First-principles data

compound; symmetry; case; functional; remark; result
Ga3PdPt4La2; C222, #21; substitutional zinc impurity at the gallium site (8-fold site), 1 in every 9 substituted; DFT-r2SCAN; -; average DOS within approximately ±0.4 eV of the Fermi level 0.447 states/eV per atom
AuPtMg2Ba; I4mm, #107; neutral carbon at an interstitial site, 25-atom supercell; HISS; -; average DOS within approximately ±0.4 eV of the Fermi level 0.325 states/eV per atom
NbTi3N; R-3m, #166; -; MS-B86bl; -; average DOS within approximately ±0.4 eV of the Fermi level 0.641 states/eV per atom
GaZnCu6; P-6m2, #187; neutral hydrogen at an interstitial site, 24-atom supercell; mBEEF; -; average DOS within approximately ±0.4 eV of the Fermi level 0.272 states/eV per atom
Ta4CN; C2/m, #12; -; r2SCAN+D3(BJ)-ATM; -; average DOS within approximately ±0.4 eV of the Fermi level 0.361 states/eV per atom
PtRh2Ir; P4/mmm, #123; substitutional gold impurity at the rhodium site, 1 in every 16 substituted; DFT (LDA); -; average DOS within approximately ±0.4 eV of the Fermi level 1.258 states/eV per atom
CrTa2B2; P4/mbm, #127; substitutional carbon impurity at the boron site, 1 in every 12 substituted; DFT-PBEsol; -; average DOS within approximately ±0.4 eV of the Fermi level 0.311 states/eV per atom
TaSi2C3; Cm, #8; neutral silicon-site vacancy (site 2 of 4), 36-atom supercell; DFT-HSE06; -; average DOS within approximately ±0.4 eV of the Fermi level 0.136 states/eV per atom
Zn3AgLa4; P4/mmm, #123; substitutional scandium impurity at the lanthanum site (next to 4 Ag, 6 La and 4 Zn), 1 in every 16 substituted; HSE03; -; average DOS within approximately ±0.4 eV of the Fermi level 0.852 states/eV per atom
Mo2CSi; P-6m2, #187; substitutional vanadium impurity at the molybdenum site, 1 in every 18 substituted; DFT-HSE06; -; average DOS within approximately ±0.4 eV of the Fermi level 0.376 states/eV per atom
Pd8Si2P; C2/m, #12; -; DFT-PBEsol; -; "average DOS within approximately ±0.4 eV of the Fermi level 0.322 states/eV per atom; modulus of rigidity (Hill average) 41.16 GPa; E_Hill 115.3 GPa; Poisson's ratio from the Hill-averaged bulk and shear moduli 0.401; polycrystalline longitudinal sound velocity 4.975 km/s; shear sound speed (polycrystalline) 2.020 km/s"
InNiRh2B; P2/m, #10; -; r2SCAN+SOC; -; average DOS within approximately ±0.4 eV of the Fermi level 0.360 states/eV per atom
BiAu5Mg; P4/mmm, #123; substitutional lithium impurity at the gold site (12-fold site), 1 in every 20 substituted; DFT-PBEsol; -; average DOS within approximately ±0.4 eV of the Fermi level 0.352 states/eV per atom
Ni8Cu; I4/mmm; -; DFT-r2SCAN; -; "average DOS within approximately ±0.4 eV of the Fermi level 1.190 states/eV per atom; spin polarisation in the vicinity of the Fermi level -74.88 %; highest spin magnetic moment among all atomic sites 0.719 μ_B"
Ru5Ta2As; Pbam, #55; substitutional titanium impurity at the tantalum site, 1 in every 8 substituted; r2SCAN+SOC; -; average DOS within approximately ±0.4 eV of the Fermi level 0.451 states/eV per atom
Co10HfLa; Pmmm, #47; neutral lanthanum self-interstitial, 24-atom supercell; r2SCAN+rVV10; -; "average DOS within approximately ±0.4 eV of the Fermi level 0.906 states/eV per atom; spin polarisation in the vicinity of the Fermi level -53.00 %; net spin magnetisation per cell 28.61 μ_B; highest spin magnetic moment among all atomic sites 1.878 μ_B"
B2 RuAl; Pm-3m; In substituting for Ru, 1 in 16; DFT-r2SCAN; -; average DOS within approximately ±0.4 eV of the Fermi level 0.620 states/eV per atom
HfWSi2C4; P3m1; In substituting for Si (site 1 of 2), 1 in 8; r2SCAN+SOC; -; average DOS within approximately ±0.4 eV of the Fermi level 0.322 states/eV per atom
MoNb2Zr3N6; P-6m2, #187; substitutional oxygen impurity at the nitrogen site (site 2 of 3), 16.7% O doping; DFT-r2SCAN; -; average DOS within approximately ±0.4 eV of the Fermi level 0.369 states/eV per atom
Sc3Se; Pnma, #62; -; r2SCAN+D3(BJ); -; average DOS within approximately ±0.4 eV of the Fermi level 0.912 states/eV per atom
SnGa2Y4Ge3; Cm, #8; -; DFT-PBEsol; -; "average DOS within approximately ±0.4 eV of the Fermi level 0.488 states/eV per atom; modulus of rigidity (Hill average) 41.32 GPa; E_Hill 105.5 GPa; highest phonon frequency at q = 0 for the cell used in the calculation 223.1 1/cm; energy of mixing ΔE_mix (reference states: Y2GaGe2 and Y2GaSn2, both in space group Immm) 18.07 meV/atom; Poisson's ratio from the Hill-averaged bulk and shear moduli 0.276"
Mo5Ge3C; P63/mcm; Si substituting for C, 1 in 4; DFT-PBEsol; -; average DOS within approximately ±0.4 eV of the Fermi level 0.781 states/eV per atom
ZrCoNi5Si6; Cmm2; -; DFT (LDA); doubtful: the average over energy may be far from the value at the Fermi level itself, and can even change the other way; average DOS within approximately ±0.4 eV of the Fermi level 0.609 states/eV per atom
Zr2Si; I4/mcm; -; LAK; -; average DOS within approximately ±0.4 eV of the Fermi level 0.504 states/eV per atom
Sn3Ge5; P-43m, #215; -; DFT-PBEsol; -; average DOS within approximately ±0.4 eV of the Fermi level 0.081 states/eV per atom
Sr2Cu3Se2O2; I4/mmm; neutral Sr vacancy, 36-atom cell; DFT-HSE06; doubtful: a missing or small moment may come from starting with too little spin, or none; average DOS within approximately ±0.4 eV of the Fermi level 0.281 states/eV per atom
tetragonal Ni2BaP4; -; -; DFT-PBEsol; doubtful; average DOS within approximately ±0.4 eV of the Fermi level 0.351 states/eV per atom
NiYbSb; F-43m, #216; substitutional aluminum impurity at the nickel site, 1 in every 8 substituted; optB88-vdW; 4f moments left out; "average DOS within approximately ±0.4 eV of the Fermi level 0.742 states/eV per atom; net spin magnetisation per cell 0.001 μ_B; highest spin magnetic moment among all atomic sites 0.000 μ_B"
ZnSrLiF6; P312, #149; neutral fluorine-site vacancy, 27-atom supercell; DFT-r2SCAN; -; average DOS within approximately ±0.4 eV of the Fermi level 0.529 states/eV per atom
Cu4Sr3As4; P-3m1, #164; neutral copper-site vacancy (3-fold site), 33-atom supercell; DFT-PBEsol; -; average DOS within approximately ±0.4 eV of the Fermi level 0.418 states/eV per atom
Al12Ni; Im-3, #204; -; HISS; -; average DOS within approximately ±0.4 eV of the Fermi level 0.319 states/eV per atom
Mo3NbS4Se4; Pmm2, #25; -; rVV10; -; average DOS within approximately ±0.4 eV of the Fermi level 0.359 states/eV per atom